At the r2SCAN+rVV10 level, Cs2 Sn1 Sr1 Te4 (space group I-42m, tetragonal) shows a net spin moment of 0.00 μ_B/atom.